Computed values

Task: estimate the DFT-PBEsol result for monoclinic Hf₂Zr₄PtAu₃Ni₂Al₆ [Cm].
Answer: density of states within about 0.4 eV of the Fermi level 0.513 states/eV per atom and energy of mixing from HfZr2Pt2NiAl3 and HfZr2Au2NiAl3 in the Amm2 structure 2.065 meV/atom

Task: estimate the rVV10 result for neutral Oᵢ in trigonal Ag₂RhBr₆ [P3̄1m] (27 atoms/cell).
Answer: density of states within about 0.4 eV of the Fermi level 0.727 states/eV per atom

Q: What does r²SCAN-L give for monoclinic Hf₃ZrTi₂N₄ [Cm]?
A: The density of states within about 0.4 eV of the Fermi level is 0.436 states/eV per atom.

Task: estimate the DFT-PBEsol result for Pb_{Sn} in cubic Sr₃Ru₄Sn₄ [I4̄3m] (12.5% Pb doping).
Answer: density of states within about 0.4 eV of the Fermi level 0.698 states/eV per atom